Relaxed structures from a DFT study of ScCp3 adsorbed on Al/Sc-terminated Al3Sc(111) precovered with 10.3 Sc per nm²

They can include metastable forms and reference structures, such as a clean host or a free molecule. Learned potentials proposed many of the starting structures, and made any amorphous part.

A slab (Al84C15H15Sc50), relaxed in rev-vdW-DF2 with the first 56 atoms held:
164
Lattice="15.3199 0 0 -7.66 13.2674 0 0 0 30" pbc="T T F"
Sc 0 0 6
Al 7.66 0 6
Al 2.736 0.948 6
Al 10.396 0.948 6
Sc 5.471 1.895 6
Al 13.131 1.895 6
Al 0.547 2.843 6
Al 8.207 2.843 6
Al 3.283 3.791 6
Sc 10.943 3.791 6
Al -1.641 4.738 6
Al 6.019 4.738 6
Sc 1.094 5.686 6
Al 8.754 5.686 6
Al -3.83 6.634 6
Al 3.83 6.634 6
Al -1.094 7.581 6
Sc 6.566 7.581 6
Al 1.641 8.529 6
Al 9.301 8.529 6
Sc -3.283 9.477 6
Al 4.377 9.477 6
Al -0.547 10.424 6
Al 7.113 10.424 6
Al -5.471 11.372 6
Sc 2.189 11.372 6
Al -2.736 12.32 6
Al 4.924 12.32 6
Al 6.019 0.316 8.364
Al 13.678 0.316 8.364
Al 1.094 1.264 8.364
Sc 8.754 1.264 8.364
Al 3.83 2.211 8.364
Al 11.49 2.211 8.364
Sc -1.094 3.159 8.364
Al 6.566 3.159 8.364
Al 1.641 4.107 8.364
Al 9.301 4.107 8.364
Sc 4.377 5.054 8.364
Al 12.037 5.054 8.364
Al -0.547 6.002 8.364
Al 7.113 6.002 8.364
Al 2.189 6.95 8.364
Sc 9.848 6.95 8.364
Al -2.736 7.897 8.364
Al 4.924 7.897 8.364
Sc 0 8.845 8.364
Al 7.66 8.845 8.364
Al -4.924 9.793 8.364
Al 2.736 9.793 8.364
Al -2.189 10.74 8.364
Sc 5.471 10.74 8.364
Al 0.547 11.688 8.364
Al 8.207 11.688 8.364
Sc -4.377 12.636 8.364
Al 3.283 12.636 8.364
Al 4.371 0.629 10.743
Sc 12.029 0.644 10.727
Al 9.835 2.533 10.72
Al 12.598 3.48 10.739
Al 2.74 5.367 10.729
Al 5.481 6.309 10.734
Al 0.534 7.261 10.727
Al 8.213 7.26 10.745
Al -4.375 8.204 10.748
Sc 3.285 8.214 10.742
Al 6.033 9.172 10.74
Al 1.092 10.127 10.746
Al -3.831 11.058 10.748
Al 3.824 11.061 10.727
Sc -1.104 12.002 10.746
Al 1.63 12.929 10.749
Al -0.53 1.573 10.759
Al 7.118 1.579 10.754
Sc 2.196 2.535 10.753
Al 4.923 3.489 10.764
Al -0.004 4.419 10.761
Sc 7.659 4.425 10.76
Al 10.394 5.376 10.76
Sc -2.192 6.316 10.765
Al -1.632 9.154 10.774
Sc 8.763 10.107 10.75
Al 6.587 12.012 10.75
Al -6.025 12.959 10.774
Al 10.258 0.956 12.998
Al 13.19 1.934 13.047
Sc 10.953 3.735 13.049
Al 3.865 6.581 13.028
Al 1.517 8.555 12.981
Al 4.488 9.54 13.01
Al 4.971 12.254 12.974
Al 7.686 0.039 13.122
Al 2.765 0.91 13.112
Sc 5.463 1.872 13.065
Al 8.191 2.827 13.147
Al 0.509 2.879 13.13
Sc 1.124 5.713 13.06
Sc 6.58 7.549 13.072
Al 9.31 8.48 13.094
Sc -3.316 9.46 13.084
Al -5.416 11.431 13.104
Al -2.766 12.309 13.114
Sc 0.022 0.015 13.217
Al 3.332 3.843 13.165
Al -1.617 4.691 13.168
Al 5.943 4.729 13.175
Al 8.822 5.708 13.151
Al 11.447 6.607 13.17
Al -1.072 7.623 13.188
Al -0.563 10.379 13.168
Al 7.08 10.428 13.154
Sc 2.22 11.344 13.185
Sc 11.919 0.55 15.197
Sc 3.226 8.339 15.166
Sc 8.825 10.154 15.434
Sc 8.805 1.308 15.504
Sc 2.199 2.505 15.456
Sc -1.123 2.984 15.519
Sc 7.648 4.518 15.495
Sc -2.191 6.313 15.521
Sc 9.829 7.085 15.531
Sc 5.393 10.889 15.476
Sc -1.059 12.076 15.486
Sc -4.309 12.674 15.503
Sc 4.259 5.335 15.598
Sc 0.242 8.83 15.56
Sc 10.835 4.08 15.942
Sc 5.519 2.081 16.004
Sc 1.176 5.783 16.025
Sc 6.224 7.833 16.006
Sc -3.055 9.496 16.035
Sc 2.132 11.436 16.275
Sc 0.101 0.036 16.427
H 10.436 0.251 16.614
H 12.615 1.837 16.735
C 5.574 12.812 16.686
C 13.439 1.012 17.004
C 4.3 7.298 17.12
C 1.908 7.777 17.097
C 4.15 8.847 17.162
C 2.622 9.12 17.184
C 2.937 6.638 17.27
H 5.061 6.906 17.838
H 1.017 7.73 17.762
C 6.073 12.099 17.871
H 4.654 9.355 17.995
H 6.1 11.012 18.007
H 2.34 9.728 18.059
H 2.823 6.061 18.212
Sc 4.03 13.251 18.318
C 13.924 1.089 18.388
H 1.182 11.597 18.56
C 6.545 13.038 18.836
H 8.742 0.973 18.947
H -1.162 2.01 18.92
C 1.947 12.178 19.1
C 9.481 0.304 19.387
H 6.996 12.783 19.795
C 3.004 11.663 19.91
H 3.337 10.627 19.953
C 10.468 0.65 20.34
C 3.538 12.736 20.663
H 10.629 1.638 20.766
H 4.363 12.668 21.369

A slab (Al84C15H15Sc50), relaxed in rev-vdW-DF2 with the first 56 atoms held:
164
Lattice="15.3199 0 0 -7.66 13.2674 0 0 0 30" pbc="T T F"
Sc 0 0 6
Al 7.66 0 6
Al 2.736 0.948 6
Al 10.396 0.948 6
Sc 5.471 1.895 6
Al 13.131 1.895 6
Al 0.547 2.843 6
Al 8.207 2.843 6
Al 3.283 3.791 6
Sc 10.943 3.791 6
Al -1.641 4.738 6
Al 6.019 4.738 6
Sc 1.094 5.686 6
Al 8.754 5.686 6
Al -3.83 6.634 6
Al 3.83 6.634 6
Al -1.094 7.581 6
Sc 6.566 7.581 6
Al 1.641 8.529 6
Al 9.301 8.529 6
Sc -3.283 9.477 6
Al 4.377 9.477 6
Al -0.547 10.424 6
Al 7.113 10.424 6
Al -5.471 11.372 6
Sc 2.189 11.372 6
Al -2.736 12.32 6
Al 4.924 12.32 6
Al 6.019 0.316 8.364
Al 13.678 0.316 8.364
Al 1.094 1.264 8.364
Sc 8.754 1.264 8.364
Al 3.83 2.211 8.364
Al 11.49 2.211 8.364
Sc -1.094 3.159 8.364
Al 6.566 3.159 8.364
Al 1.641 4.107 8.364
Al 9.301 4.107 8.364
Sc 4.377 5.054 8.364
Al 12.037 5.054 8.364
Al -0.547 6.002 8.364
Al 7.113 6.002 8.364
Al 2.189 6.95 8.364
Sc 9.848 6.95 8.364
Al -2.736 7.897 8.364
Al 4.924 7.897 8.364
Sc 0 8.845 8.364
Al 7.66 8.845 8.364
Al -4.924 9.793 8.364
Al 2.736 9.793 8.364
Al -2.189 10.74 8.364
Sc 5.471 10.74 8.364
Al 0.547 11.688 8.364
Al 8.207 11.688 8.364
Sc -4.377 12.636 8.364
Al 3.283 12.636 8.364
Al 4.371 0.628 10.739
Al -0.527 1.596 10.717
Al 9.847 2.531 10.734
Al 12.585 3.496 10.737
Sc 7.664 4.416 10.742
Al 2.73 5.36 10.729
Sc -2.194 6.323 10.741
Al 5.49 6.303 10.71
Al 0.534 7.261 10.731
Al -3.845 11.054 10.75
Al 3.816 11.062 10.745
Sc -1.106 12.001 10.749
Sc 12.05 0.637 10.751
Al 7.129 1.569 10.751
Sc 2.198 2.532 10.75
Al 4.924 3.483 10.764
Al 0.004 4.431 10.777
Al 10.4 5.367 10.76
Al 8.207 7.262 10.754
Al -4.386 8.213 10.752
Sc 3.286 8.211 10.755
Al -1.639 9.162 10.774
Al 6.029 9.175 10.756
Al 1.093 10.136 10.756
Sc 8.746 10.109 10.769
Al 6.57 11.991 10.759
Al 1.642 12.925 10.76
Al -6.023 12.956 10.752
Al 10.28 0.971 12.994
Al 13.222 2.013 12.977
Al 3.896 6.492 12.957
Al 1.494 8.572 12.972
Al 4.49 9.525 13.03
Al 5.006 12.23 13.035
Al 7.691 0.037 13.112
Sc 0.001 0.084 13.083
Al 2.755 0.924 13.115
Sc 5.47 1.848 13.062
Al 8.199 2.804 13.121
Al 0.533 2.918 13.14
Sc 10.948 3.767 13.12
Sc 1.136 5.747 13.115
Al 8.809 5.714 13.104
Al 11.462 6.628 13.129
Sc 6.55 7.516 13.076
Al -1.116 7.614 13.136
Al 9.284 8.46 13.121
Sc -3.347 9.481 13.107
Al -5.476 11.446 13.123
Al -2.814 12.316 13.096
Al 3.351 3.825 13.194
Al -1.595 4.695 13.163
Al 5.985 4.683 13.156
Al -0.583 10.383 13.161
Al 7.094 10.429 13.347
Sc 2.213 11.361 13.285
Sc 12.046 0.726 15.119
Sc 3.214 8.107 15.086
Sc -1.138 12.096 15.436
Sc 8.829 1.29 15.505
Sc 2.198 2.519 15.479
Sc 7.746 4.473 15.457
Sc -2.171 6.261 15.503
Sc 9.897 6.95 15.521
Sc 0.09 8.756 15.492
Sc 9.021 10.052 15.5
Sc 5.146 10.787 15.537
Sc -4.37 12.664 15.508
Sc -1.147 2.86 15.559
Sc 4.433 5.38 15.556
H 3.221 10.019 15.858
H 3.583 12.258 15.905
Sc 5.519 2.138 16.003
Sc 6.429 8.019 16.006
Sc 7.364 12.88 16.003
Sc 11.071 3.525 16.127
Sc 1.286 5.739 16.127
Sc -3.049 9.449 16.082
Sc 1.76 11.364 16.567
C 2.179 8.418 17.017
C 3.246 9.549 16.991
C 3.795 12.691 17.017
C 13.421 0.834 17.135
C 10.955 0.891 17.063
C 4.466 7.467 17.125
C 12.226 1.752 17.223
C 2.995 7.1 17.179
C 4.643 9.004 17.277
C 5.311 12.623 17.277
H 10.147 1.106 17.786
H 14.278 1.134 17.782
H 5.112 6.849 17.789
H 1.368 8.529 17.763
H 12.21 2.458 18.079
H 2.68 6.499 18.059
H 5.033 9.229 18.349
H 5.593 12.274 18.355
Sc 3.97 11.023 18.574
H 0.801 11.466 18.947
C 1.744 11.342 19.502
H 10.078 0.19 19.828
H 1.82 9.128 19.864
C 2.541 12.397 20.039
C 2.224 10.118 20.059
C 3.333 10.413 20.882
C 3.53 11.825 20.87
H 3.922 9.69 21.443
H 4.296 12.369 21.419

A slab (Al84C15H15Sc50), relaxed in rev-vdW-DF2 with the first 56 atoms held:
164
Lattice="15.3199 0 0 -7.66 13.2674 0 0 0 30" pbc="T T F"
Sc 0 0 6
Al 7.66 0 6
Al 2.736 0.948 6
Al 10.396 0.948 6
Sc 5.471 1.895 6
Al 13.131 1.895 6
Al 0.547 2.843 6
Al 8.207 2.843 6
Al 3.283 3.791 6
Sc 10.943 3.791 6
Al -1.641 4.738 6
Al 6.019 4.738 6
Sc 1.094 5.686 6
Al 8.754 5.686 6
Al -3.83 6.634 6
Al 3.83 6.634 6
Al -1.094 7.581 6
Sc 6.566 7.581 6
Al 1.641 8.529 6
Al 9.301 8.529 6
Sc -3.283 9.477 6
Al 4.377 9.477 6
Al -0.547 10.424 6
Al 7.113 10.424 6
Al -5.471 11.372 6
Sc 2.189 11.372 6
Al -2.736 12.32 6
Al 4.924 12.32 6
Al 6.019 0.316 8.364
Al 13.678 0.316 8.364
Al 1.094 1.264 8.364
Sc 8.754 1.264 8.364
Al 3.83 2.211 8.364
Al 11.49 2.211 8.364
Sc -1.094 3.159 8.364
Al 6.566 3.159 8.364
Al 1.641 4.107 8.364
Al 9.301 4.107 8.364
Sc 4.377 5.054 8.364
Al 12.037 5.054 8.364
Al -0.547 6.002 8.364
Al 7.113 6.002 8.364
Al 2.189 6.95 8.364
Sc 9.848 6.95 8.364
Al -2.736 7.897 8.364
Al 4.924 7.897 8.364
Sc 0 8.845 8.364
Al 7.66 8.845 8.364
Al -4.924 9.793 8.364
Al 2.736 9.793 8.364
Al -2.189 10.74 8.364
Sc 5.471 10.74 8.364
Al 0.547 11.688 8.364
Al 8.207 11.688 8.364
Sc -4.377 12.636 8.364
Al 3.283 12.636 8.364
Al 4.372 0.628 10.739
Al -0.526 1.596 10.716
Al 9.847 2.532 10.734
Al 12.585 3.497 10.736
Sc 7.664 4.417 10.742
Al 2.73 5.36 10.73
Sc -2.193 6.324 10.741
Al 5.49 6.304 10.71
Al 0.535 7.262 10.733
Al -3.845 11.054 10.75
Al 3.816 11.062 10.745
Sc -1.106 12.002 10.748
Sc 12.05 0.638 10.751
Al 7.129 1.57 10.751
Sc 2.198 2.532 10.75
Al 4.925 3.483 10.764
Al 0.004 4.432 10.777
Al 10.4 5.368 10.76
Al 8.207 7.262 10.754
Al -4.386 8.213 10.752
Sc 3.287 8.211 10.755
Al -1.638 9.162 10.775
Al 6.029 9.175 10.756
Al 1.094 10.136 10.757
Sc 8.747 10.109 10.769
Al 6.57 11.991 10.758
Al 1.642 12.925 10.759
Al -6.022 12.956 10.752
Al 10.279 0.971 12.992
Al 13.223 2.014 12.976
Al 3.896 6.494 12.959
Al 1.497 8.572 12.974
Al 4.49 9.526 13.031
Al 5.006 12.23 13.033
Al 7.691 0.038 13.111
Sc 0 0.084 13.081
Al 2.755 0.925 13.115
Sc 5.469 1.849 13.062
Al 8.198 2.805 13.121
Al 0.533 2.917 13.14
Sc 10.948 3.767 13.121
Sc 1.137 5.747 13.116
Al 8.81 5.715 13.104
Al 11.464 6.628 13.13
Sc 6.55 7.516 13.076
Al -1.113 7.615 13.139
Al 9.285 8.461 13.122
Sc -3.346 9.482 13.108
Al -5.475 11.447 13.123
Al -2.813 12.317 13.096
Al 3.352 3.827 13.192
Al -1.594 4.695 13.163
Al 5.986 4.684 13.156
Al -0.582 10.383 13.161
Al 7.096 10.43 13.348
Sc 2.213 11.362 13.288
Sc 12.046 0.728 15.115
Sc 3.218 8.11 15.089
Sc -1.135 12.097 15.436
Sc 8.832 1.292 15.503
Sc 2.202 2.522 15.478
Sc 7.748 4.474 15.457
Sc -2.168 6.263 15.504
Sc 9.899 6.952 15.521
Sc 0.095 8.761 15.496
Sc 9.026 10.053 15.5
Sc 5.148 10.791 15.537
Sc -4.367 12.666 15.508
Sc -1.146 2.86 15.559
Sc 4.434 5.381 15.557
H 3.218 10.019 15.867
H 3.597 12.254 15.898
Sc 5.524 2.136 16.004
Sc 6.433 8.024 16.004
Sc 7.372 12.883 16
Sc 11.076 3.531 16.128
Sc 1.29 5.75 16.129
Sc -3.047 9.45 16.082
Sc 1.769 11.383 16.572
C 2.183 8.411 17.023
C 3.243 9.548 16.997
C 3.809 12.685 17.012
C 13.427 0.838 17.132
C 10.959 0.882 17.058
C 4.474 7.471 17.124
C 12.227 1.75 17.219
C 3.005 7.098 17.183
C 4.645 9.008 17.279
C 5.324 12.625 17.273
H 10.152 1.093 17.785
H 14.282 1.142 17.78
H 5.125 6.855 17.786
H 1.372 8.519 17.769
H 12.206 2.455 18.076
H 2.696 6.493 18.062
H 5.609 12.273 18.349
H 5.034 9.23 18.353
Sc 3.982 11.024 18.574
H 0.84 11.611 18.97
C 1.777 11.432 19.519
H 10.215 0.242 19.864
H 1.748 9.214 19.856
C 2.202 10.181 20.059
C 2.626 12.442 20.064
C 3.329 10.413 20.878
C 3.591 11.814 20.883
H 3.886 9.656 21.426
H 4.384 12.315 21.434

A slab (Al84C15H15Sc50), relaxed in rev-vdW-DF2 with the first 56 atoms held:
164
Lattice="15.3199 0 0 -7.66 13.2674 0 0 0 30" pbc="T T F"
Sc 0 0 6
Al 7.66 0 6
Al 2.736 0.948 6
Al 10.396 0.948 6
Sc 5.471 1.895 6
Al 13.131 1.895 6
Al 0.547 2.843 6
Al 8.207 2.843 6
Al 3.283 3.791 6
Sc 10.943 3.791 6
Al -1.641 4.738 6
Al 6.019 4.738 6
Sc 1.094 5.686 6
Al 8.754 5.686 6
Al -3.83 6.634 6
Al 3.83 6.634 6
Al -1.094 7.581 6
Sc 6.566 7.581 6
Al 1.641 8.529 6
Al 9.301 8.529 6
Sc -3.283 9.477 6
Al 4.377 9.477 6
Al -0.547 10.424 6
Al 7.113 10.424 6
Al -5.471 11.372 6
Sc 2.189 11.372 6
Al -2.736 12.32 6
Al 4.924 12.32 6
Al 6.019 0.316 8.364
Al 13.678 0.316 8.364
Al 1.094 1.264 8.364
Sc 8.754 1.264 8.364
Al 3.83 2.211 8.364
Al 11.49 2.211 8.364
Sc -1.094 3.159 8.364
Al 6.566 3.159 8.364
Al 1.641 4.107 8.364
Al 9.301 4.107 8.364
Sc 4.377 5.054 8.364
Al 12.037 5.054 8.364
Al -0.547 6.002 8.364
Al 7.113 6.002 8.364
Al 2.189 6.95 8.364
Sc 9.848 6.95 8.364
Al -2.736 7.897 8.364
Al 4.924 7.897 8.364
Sc 0 8.845 8.364
Al 7.66 8.845 8.364
Al -4.924 9.793 8.364
Al 2.736 9.793 8.364
Al -2.189 10.74 8.364
Sc 5.471 10.74 8.364
Al 0.547 11.688 8.364
Al 8.207 11.688 8.364
Sc -4.377 12.636 8.364
Al 3.283 12.636 8.364
Al 4.379 0.625 10.746
Sc 12.033 0.633 10.748
Sc 2.192 2.526 10.744
Al 4.924 3.476 10.748
Al 0.01 4.427 10.741
Sc 7.654 4.417 10.748
Sc -2.192 6.325 10.729
Al 5.468 6.316 10.746
Al 0.563 7.263 10.736
Al -4.388 8.21 10.731
Sc 3.29 8.221 10.743
Al -1.63 9.166 10.727
Al 6.02 9.167 10.74
Sc 8.754 10.106 10.748
Al 3.837 11.064 10.741
Al -6.023 12.948 10.748
Al 1.638 12.96 10.744
Al -0.548 1.582 10.765
Al 7.112 1.575 10.754
Al 9.853 2.536 10.774
Al 12.574 3.473 10.751
Al 2.734 5.375 10.754
Al 10.39 5.355 10.751
Al 8.211 7.262 10.752
Al 1.091 10.105 10.751
Al -3.832 11.061 10.752
Sc -1.094 12 10.752
Al 6.572 12.012 10.757
Al -1.61 4.688 13.013
Al 11.388 6.66 13.033
Al -1.024 7.638 13.024
Sc -3.256 9.44 13.041
Al 7.677 0.015 13.115
Al 2.766 0.887 13.065
Al 10.341 0.97 13.126
Sc 5.466 1.89 13.092
Al 13.172 1.92 13.112
Al 8.223 2.783 13.12
Al 0.483 2.862 13.1
Al 3.323 3.841 13.091
Al 5.973 4.749 13.113
Sc 1.097 5.708 13.132
Al 8.76 5.729 13.112
Al 3.854 6.583 13.098
Sc 6.55 7.596 13.072
Al 9.307 8.501 13.139
Al 1.607 8.563 13.12
Al 4.4 9.53 13.099
Al -0.512 10.369 13.146
Al 7.045 10.437 13.091
Al -5.415 11.377 13.122
Sc 2.2 11.392 13.059
Al -2.788 12.302 13.142
Al 4.945 12.297 13.125
Sc -7.629 13.257 13.141
Sc 10.965 3.816 13.189
Sc -2.202 6.361 15.26
Sc 2.198 2.511 15.376
Sc 3.31 8.187 15.436
Sc 12.017 0.682 15.484
Sc 8.705 1.198 15.505
Sc -1.155 3.269 15.454
Sc 7.664 4.396 15.461
Sc 4.382 5.043 15.501
Sc 9.87 6.908 15.484
Sc -0.015 8.669 15.511
Sc 8.673 10.177 15.456
Sc 5.449 10.728 15.488
Sc -1.119 11.97 15.491
Sc -4.468 12.709 15.496
Sc -3.481 9.649 15.948
Sc 6.622 7.564 16.029
Sc 2.133 11.289 16.007
Sc 5.468 1.888 16.07
Sc 15.095 0.181 16.221
Sc 0.948 5.555 16.192
Sc 10.837 3.514 16.313
H -2.39 5.034 16.923
C -1.264 5.199 16.952
H 0.14 3.438 17.176
C -0.813 6.612 17.296
H -1.571 7.428 17.38
H 1.029 1.044 17.816
C -0.497 4.232 17.803
H 11.149 4.96 17.945
H 6.44 12.533 17.939
H 10.086 2.382 18.281
C 0.164 6.446 18.354
C 14.412 0.085 18.623
C 0.204 0.976 18.561
C 0.433 5.094 18.564
Sc 13.404 2.456 18.666
C 11.457 4.164 18.658
C 10.858 2.889 18.884
H 0.644 7.271 18.879
H 1.204 4.717 19.235
C 0.242 1.711 19.77
C 12.313 4.452 19.754
C 13.772 0.277 19.871
H -2.414 5.356 19.871
H 0.987 2.46 20.026
C 11.351 2.395 20.112
H 5.24 12.994 20.216
C 14.492 1.27 20.584
H 11.074 1.445 20.564
C 12.238 3.366 20.655
H 14.279 1.611 21.593
H 12.742 3.306 21.616
